Compound & Symmetry & Case & experimental value & Theory & Result \\
\hline
ordered Ga0.8Al0.2N & I-4 & - & - & r²SCAN+rVV10 & density 5.62 g/cc; formation energy with respect to competing phases 10 meV/atom; cohesive energy 4.88 eV atom⁻¹ \\
YBi3(AsO4)4 & P-4 & - & - & r²SCAN+rVV10 & density 7.16 g/cc; formation energy with respect to competing phases 0 meV/atom; cohesive energy 4.70 eV atom⁻¹ \\
Ca2CO4 & Pnma & - & - & r2SCAN & density 3.55 g/cc; formation energy with respect to competing phases 85 meV/atom; cohesive energy 5.88 eV atom⁻¹ \\
ZnAl2P2S & P3m1 & - & - & r2SCAN & density 2.92 g/cc; formation energy with respect to competing phases 2 meV/atom; cohesive energy 3.89 eV atom⁻¹ \\
Rb2CuVSe4 & Fddd & - & - & r²SCAN+rVV10 & density 4.35 g/cc; formation energy with respect to competing phases -18 meV/atom; cohesive energy 3.76 eV atom⁻¹ \\
GdSb12As11Te36 & Cm & - & - & r²SCAN+rVV10 & density 6.17 g/cc; formation energy with respect to competing phases 27 meV/atom; cohesive energy 2.81 eV atom⁻¹ \\
anticotunnite Mg2Si & - & - & Mg2Si (antifluorite, Fm-3m): density = 1.99 g/cm³ & r2SCAN & density 2.17 g/cc; formation energy with respect to competing phases 89 meV/atom; cohesive energy 2.81 eV atom⁻¹; electronic DOS g(EF) 0.12 per eV per atom \\
CsPd2Rh2O8 & P42/m & - & - & r2SCAN & density 7.00 g/cc; formation energy with respect to competing phases -5 meV/atom; cohesive energy 4.16 eV atom⁻¹; electronic DOS g(EF) 0.28 per eV per atom \\
Ba2AuI3 & P21/m & - & - & r²SCAN+rVV10 & density 6.12 g/cc; formation energy with respect to competing phases 59 meV/atom; cohesive energy 3.81 eV atom⁻¹ \\
HoSc7Se2 & Pma2 & - & - & r2SCAN & density 4.39 g/cc; formation energy with respect to competing phases 40 meV/atom; electronic DOS g(EF) 0.66 per eV per atom \\
NiB36N36 & C2/m & - & - & r²SCAN+rVV10 & density 2.40 g/cc; formation energy with respect to competing phases 37 meV/atom; cohesive energy 6.89 eV atom⁻¹ \\
K6Na3Al3Sb2As4 & Ibam & - & - & r²SCAN+rVV10 & density 3.01 g/cc; formation energy with respect to competing phases 6 meV/atom; cohesive energy 2.79 eV atom⁻¹ \\
Ca3Gd10Zr3S24 & P2/m & - & - & r2SCAN & density 4.44 g/cc; formation energy with respect to competing phases 142 meV/atom; cohesive energy 5.48 eV atom⁻¹ \\
Nd2O2S & P-3m1 & - & density = 6.46 g/cm³ (293 K) & r2SCAN & density 6.27 g/cc; formation energy with respect to competing phases -128 meV/atom \\
CaSnTe2 & P4/nmm & - & - & r²SCAN+rVV10 & density 5.38 g/cc; formation energy with respect to competing phases 11 meV/atom; cohesive energy 3.75 eV atom⁻¹ \\
NbWC2 & P63/mmc & - & - & r2SCAN & density 11.63 g/cc; formation energy with respect to competing phases 179 meV/atom; cohesive energy 7.64 eV atom⁻¹; electronic DOS g(EF) 0.53 per eV per atom \\
Cs3InNb4W4O24 & P1 & - & - & r²SCAN+U & density 5.86 g/cc; formation energy with respect to competing phases 17 meV/atom \\
LiHg2InTe4 & I-4 & - & - & r²SCAN+rVV10 & density 6.39 g/cc; formation energy with respect to competing phases 5 meV/atom; cohesive energy 2.40 eV atom⁻¹ \\
Sr2TaO4Cl & Pbcm & - & - & r2SCAN & density 4.99 g/cc; formation energy with respect to competing phases 49 meV/atom; cohesive energy 6.21 eV atom⁻¹ \\
pyrite-type OsTe2 & - & - & - & r²SCAN+rVV10 & density 11.19 g/cc; formation energy with respect to competing phases -150 meV/atom; cohesive energy 4.68 eV atom⁻¹ \\
FeTi4Sn3O16 & Cmmm & - & - & r²SCAN+U & density 5.38 g/cc; formation energy with respect to competing phases 55 meV/atom \\
Ag7C32AsN24 & Cm & no spin & - & r²SCAN+D4 & density 2.65 g/cc \\
MgPdTeO6 & P312 & - & - & r2SCAN & density 5.82 g/cc; formation energy with respect to competing phases -12 meV/atom; cohesive energy 4.14 eV atom⁻¹ \\
InTaSe2 & P-6m2 & - & - & r2SCAN & density 7.89 g/cc; formation energy with respect to competing phases -13 meV/atom; cohesive energy 4.60 eV atom⁻¹; electronic DOS g(EF) 0.39 per eV per atom \\
RbKHfO2(O2) & P21/c & - & - & r2SCAN & density 5.10 g/cc; formation energy with respect to competing phases 40 meV/atom; cohesive energy 5.10 eV atom⁻¹ \\
ordered Cu2Te0.5S0.5 & C2221 & - & - & r²SCAN+rVV10 & density 6.87 g/cc; formation energy with respect to competing phases 99 meV/atom; cohesive energy 3.73 eV atom⁻¹ \\
Ac3GaO & Pm-3m & - & - & r2SCAN & density 8.85 g/cc; cohesive energy 4.55 eV atom⁻¹; electronic DOS g(EF) 0.574 per eV per atom \\
ordered In0.5Al0.5S & C2/c & - & - & r²SCAN+rVV10 & density 3.49 g/cc; formation energy with respect to competing phases 79 meV/atom; cohesive energy 4.06 eV atom⁻¹ \\
LaNi2Sb2 & P4/nmm & - & - & r2SCAN & density 8.20 g/cc; formation energy with respect to competing phases -26 meV/atom; cohesive energy 4.41 eV atom⁻¹; electronic DOS g(EF) 0.43 per eV per atom \\
Y2GaIrW2O12 & Pc & - & - & r2SCAN & density 7.93 g/cc; formation energy with respect to competing phases 38 meV/atom; cohesive energy 6.34 eV atom⁻¹ \\
Ca5Mg4Si4 & I4/m & - & - & r2SCAN & density 2.17 g/cc; formation energy with respect to competing phases 59 meV/atom; cohesive energy 3.19 eV atom⁻¹; electronic DOS g(EF) 0.18 per eV per atom \\
Fe2P2O7 & P-1 & - & - & r²SCAN+U & density 3.85 g/cc; formation energy with respect to competing phases -16 meV/atom \\